Simulation summary

Crystal & Space group & System & Theory & Change in cell volume [%] \\
\hline
Pb2CGe & #156 & at 1 GPa & rev-vdW-DF2 & -2.033 \\
hafnium molybdenum selenide HfMoSe5 & #107 & at 2 GPa & PBEsol & -4.578 \\
Ru-Sn compound RuSn2 & #140 & at 15 GPa & r²SCAN & -8.603 \\
SnGe2Te3 & P4/mmm & at 6 GPa & r²SCAN & -9.529 \\
strontium cerium tin oxide Sr2CeSnO6 & #123 & at 6 GPa & PBEsol & -3.905 \\
Ti-Mo-Ru-Co compound TiMoRu3Co3 & #99 & at 4 GPa & r²SCAN & -1.420 \\
strontium aluminum silicide SrAl2Si2 & #164 & at 6 GPa & r²SCAN & -7.721 \\
Tl2Ge2Cl3Br3 & #115 & at 1 GPa & PBEsol & -3.037 \\
Nd2CuO4-type La2PdO4 & - & at 6 GPa & r²SCAN & -4.013 \\
In2SeS & P3m1 & at 3 GPa & PBE+D3(BJ) & -7.704 \\
1T-TiSe2 & P-3m1 & at 3 GPa & r2SCAN+D3(BJ) & -6.566 \\
SiGe & P-6m2 & at 1.5 GPa & PBE & -1.900 \\
zirconium silver zinc carbide ZrAgZnC2 & #119 & at 6 GPa & PBE & -5.600 \\
barium titanium zirconium oxide Ba2TiZrO6 & #123 & at 12 GPa & PBEsol & -6.018 \\
γ-TiAl & - & at 6 GPa & PBEsol & -4.450 \\
Ruddlesden-Popper Sr2MoO4 & - & at 2 GPa & PBEsol & -1.298 \\